First-principles data

At the r²SCAN level, an O atom (bonded to 2 In, 1 Ga and 1 Zn; 2.84 Å from the defect) at interstitial H (charge +1; as a hydroxyl; nearest metals Zn at 2.5 Å, Zn at 2.5 Å, In at 2.8 Å, In at 2.8 Å and Ga at 2.9 Å) in underdense amorphous InGaZnO4 of density 5.24 g/cm³ (remark: not checked against measurements; a learned potential made the glass; includes a lasting rearrangement of the glass; without the cell's charged background, about 0.2 eV higher per unit of positive charge; with the core hole its sign may differ) shows an O 1s XPS binding energy shift (initial-state approximation) referenced to the mean of all O sites in the defect-free film of 0.45 eV and an O 1s binding energy shift without final-state effects, relative to the same atom in the absence of the defect of 0.02 eV.